1. hexagonal Ga2FeZr6 in P-62m: DFT-PBEsol full-QHA αV/3 at 300 K (PBEsol) 9.5 ppm/°C, absolute ratio of negative- to positive-Grüneisen mode contributions to thermal expansion at 300 K (PBEsol) 1 %